At the r²SCAN+rVV10 level, Sn-In-Zn-O glass (cation ratio Sn:In:Zn = 52:38:10) (remark: a learned potential made the glass) shows a mass density of 6.640 g/cm³, a modulus of elasticity of 115 GPa, an average number of nearest neighbors per cation of 5.70, an average nearest-neighbor bond length of 2.102 Å and a formation energy of -1.74 eV/atom. At the r2SCAN level, glassy Fe–Sc–B (56 at.% Fe, 13 at.% Sc and 31 at.% B) (remark: a learned potential made the glass) shows a mass density of 6.065 g/cm³, an average atomic coordination of 11.6, an average nearest-neighbor bond length of 2.490 Å and a formation energy of -0.107 eV/atom. At the r²SCAN+rVV10 level, Ge–Sb–Se–S glass (9 at.% Ge, 32 at.% Sb, 28 at.% Se and 31 at.% S) (remark: a learned potential made the glass) shows a mass density of 4.405 g/cm³, a modulus of elasticity of 18.3 GPa, an average atomic coordination of 2.54, an average nearest-neighbor bond length of 2.505 Å and a formation energy of -0.205 eV/atom. At the r²SCAN+rVV10 level, Ge–Te–Se glass (40 at.% Ge, 34 at.% Te and 26 at.% Se) (remark: a learned potential made the glass) shows a mass density of 5.012 g/cm³, a modulus of elasticity of 21.9 GPa, an average atomic coordination of 2.81, an average nearest-neighbor bond length of 2.563 Å and a formation energy of -0.0395 eV/atom. According to r²SCAN+rVV10, YZrTiOx glass (Y:Zr:Ti = 70:18:12) (remark: a learned potential made the glass) has a mass density of 5.084 g/cm³, a modulus of elasticity of 115 GPa, an average number of nearest neighbors per cation of 6.24, an average nearest-neighbor bond length of 2.228 Å and a formation energy of -3.76 eV/atom. According to r2SCAN, W–Ni–N glass (72 at.% W, 5 at.% Ni and 23 at.% N) (remark: a learned potential made the glass) has a mass density of 16.53 g/cm³, an average atomic coordination of 10.6, an average nearest-neighbor bond length of 2.705 Å and a formation energy of 0.162 eV/atom. According to a learned potential, Si-Sc-Y-O-N glass (cation ratio Si:Sc:Y = 65:29:6, N/(N+O) = 0.06) has a mass density of 2.828 g/cm³, a number density of 72.89 atoms/nm³ and a coordination number averaged over all cations of 4.598. According to r²SCAN+rVV10, SnGaAlOx glass (Sn:Ga:Al = 62:28:10) (remark: a learned potential made the glass) has a mass density of 6.059 g/cm³, a modulus of elasticity of 127 GPa, an average number of nearest neighbors per cation of 5.49, an average nearest-neighbor bond length of 2.006 Å and a formation energy of -1.93 eV/atom. At the r²SCAN+rVV10 level, Si–Se glass (48 at.% Si and 52 at.% Se) (remark: a learned potential made the glass) shows a mass density of 3.233 g/cm³, a modulus of elasticity of 29.0 GPa, an average atomic coordination of 2.96, an average nearest-neighbor bond length of 2.317 Å and a formation energy of -0.259 eV/atom. According to r²SCAN+rVV10, amorphous W11Te89 oxide (remark: a learned potential made the glass) has a mass density of 5.803 g/cm³, a modulus of elasticity of 46.7 GPa, an average number of nearest neighbors per cation of 4.30, an average nearest-neighbor bond length of 1.965 Å and a formation energy of -1.25 eV/atom. According to r²SCAN+rVV10, LaHfOx glass (La:Hf = 58:42) (remark: a learned potential made the glass) has a mass density of 7.415 g/cm³, a modulus of elasticity of 96.2 GPa, an average number of nearest neighbors per cation of 6.51, an average nearest-neighbor bond length of 2.339 Å and a formation energy of -3.74 eV/atom. At the r²SCAN+rVV10 level, Si-Mg-O-N glass (cation ratio Si:Mg = 70:30, N/(N+O) = 0.34) (remark: a learned potential made the glass) shows a mass density of 2.738 g/cm³, a modulus of elasticity of 132 GPa, an average number of nearest neighbors per cation of 4.18, an average nearest-neighbor bond length of 1.802 Å and a formation energy of -2.28 eV/atom. At the r2SCAN level, glassy W–Si (66 at.% W and 34 at.% Si) (remark: a learned potential made the glass) shows a mass density of 14.46 g/cm³, an average atomic coordination of 12.2, an average nearest-neighbor bond length of 2.782 Å and a formation energy of 0.140 eV/atom. At the r²SCAN+rVV10 level, In–Ge–Te glass (15 at.% In, 46 at.% Ge and 39 at.% Te) (remark: a learned potential made the glass) shows a mass density of 5.634 g/cm³, a modulus of elasticity of 37.3 GPa, an average atomic coordination of 3.40, an average nearest-neighbor bond length of 2.702 Å and a formation energy of -0.0118 eV/atom. At the a learned potential level, amorphous Si79Mg21 oxide shows a mass density of 2.325 g/cm³, a number density of 69.84 atoms/nm³ and a coordination number averaged over all cations of 4.115. At the r²SCAN+rVV10 level, SiSrTiOx glass (Si:Sr:Ti = 70:15:15) (remark: a learned potential made the glass) shows a mass density of 2.894 g/cm³, a modulus of elasticity of 75.7 GPa, an average number of nearest neighbors per cation of 4.62, an average nearest-neighbor bond length of 1.899 Å and a formation energy of -3.09 eV/atom.